| Crystal | Symmetry | Theory | Remark | ΔEf [eV atom⁻¹] |
|---|---|---|---|---|
| Pt2ZrSe5Te | Cm | DFT-LDA | doubtful: it includes the strain energy of another functional's geometry | -0.6 |